Simulation summary

When ZnMn2SnO6 in R3 is calculated with GGA-PBEsol, the net magnetization is 0.80 μ_B/atom.
When MgVO3 in Cmcm is calculated with PBEsol+SOC, the net magnetization is 0.20 μ_B/atom.
When Nb2Co5Ni in Cmmm is calculated with GGA-PBEsol, the net magnetization is 0.41 μ_B/atom.
We ran HISS on Co2PtNi in I4/mmm and found that its net magnetization is 1.45 μ_B/atom.